## NaGeTaO5 in C2/c
r2SCAN results
net magnetization: 0.00 μ_B/atom

## ordered CuAlTe1.5Se0.5 in C2
HSE06 results
theoretical lowest direct bandgap: 2.05 eV
theoretical electronic band gap Eg with SOC included: 1.89 eV

## lead tantalum telluride (Pb15TaTe24) in P1
r2SCANh results
E_form: -0.30 eV per atom

## Li2ReBr6 in C2/m, scheme: MBD-FI, parts: layers
HSE06+MBD-FI (on r2SCAN+rVV10's structures) results
remark: unreliable with an alkali metal
HSE06+MBD-FI exfoliation energy: 12.2 meV/Å²

## ilmenite SnCdO3(0001)
HSE06, as a correction to r2SCAN results
electron affinity (EA) from the HSE06 hybrid functional: 4.27 eV
IP (HSE06, most stable facet): 7.11 eV

## Mn-Rh-Al compound MnRhAl2 in P4/mmm
r2SCAN results
net magnetization: 0.65 μ_B/atom

## thallium mercury tantalum telluride (Tl16Hg7TaTe16) in P1
r2SCAN+rVV10 results
modulus of rigidity: 7 GPa
Young's modulus: 19 GPa

## Fe-Co-Sn compound Fe2CoSn in F-43m, dilute Pd solute
r2SCAN results
Pd solution enthalpy: -1.09 eV
Pd dissolution enthalpy under solute-saturated conditions: -0.08 eV
lattice volume change per dissolved palladium atom: 5.4 Å3

## SrMg4Pd in Cmcm, interstitial H
r2SCAN results
E_bind (single H interstitial): 0.50 eV
ΔV on adding one H atom: 0.0 Å3
change in total magnetic moment of the cell on adding one H atom: 0.00 Bohr magnetons

## strontium tantalum oxide (Sr5Ta4O15) in P-3m1, (0001) face
the study of adsorption in HSE06+D4 (starting from r2SCAN's structures) results
E_ads of OH (HSE06+D4): 2.07 eV

## rocksalt CaTe
r2SCAN results
E_form: -1.92 eV per atom
measured: formation enthalpy = -263.6 kJ/mol, or -1.366 eV/atom (B1, 298.15 K)

## La-Y-In compound LaYIn6 in P4/mmm
r2SCAN results
mean E_vac for a set of vacancies: 0.86 eV

## barium iron oxide (Ba2FeO4) in P2_1/c
r2SCAN results
E_form: -2.44 eV per atom

## Ra3Nb4O13 in C2/c
G0W0 from r2SCAN results
theoretical Eg (G0W0): 6.30 eV

## lithium calcium oxide (Li2CaO2) in P-3m1
r2SCAN results
theoretical Eg: 5.28 eV

## Ag2ZnSiTeS3 in Cm
r2SCAN results
clamped-ion permittivity ε∞ computed with the r2SCAN functional: 6.80

## Y-Th compound YTh5 in Cmmm
r2SCAN results
modulus of rigidity: 35 GPa
Young's modulus: 85 GPa

## lutetium magnesium telluride (Lu2MgTe4) in Fd-3m
r2SCAN+rVV10 results
net magnetization: 0.00 μ_B/atom

## inverse perovskite TlCa3N
r2SCAN+rVV10 results
atomic volume: 23.5 A^3/atom

## Y-Ti-Ga compound YTi2Ga4 in I4/mmm
r2SCAN+rVV10 results
E_form: -0.62 eV per atom

## inverse perovskite InTi3N
r2SCAN+rVV10 results
crystallographic density Dx: 6.18 g/cc
energy above the convex hull of competing phases: 27 meV per atom
E_coh: 5.45 eV per atom
density of states at the Fermi level: 0.45 per eV per atom
measured: density = 6.15 g/cm³ (cubic, X-ray density)

## Ti3Co2Ga3 in P4/mmm
r2SCAN results
net magnetization: 0.00 μ_B/atom

## Li-Ag-Cd compound LiAg5Cd4 in P-1
r2SCAN results
crystallographic density Dx: 9.07 g/cc
energy above the convex hull of competing phases: 10 meV per atom
E_coh: 2.13 eV per atom
density of states at the Fermi level: 0.27 per eV per atom

## Mg2ZnAs2 in P3m1
HSE06 results
atomic volume: 20.1 A^3/atom